F trapped at a vacancy of C in ZrC in Fm-3m was studied in RPBE on rescaled r2SCAN geometries (remark: not checked against measurements), where its log₁₀ c$_{v}$ for 50% F trapping at 100 °C (c$_{v}$ in vacancies per host atom) equals -50.4, its log₁₀ c$_{v}$ for 50% F trapping at 400 °C (c$_{v}$ in vacancies per host atom) equals -27.5 and its log₁₀ c$_{v}$ for 50% F trapping at 800 °C (c$_{v}$ in vacancies per host atom) equals -16.9.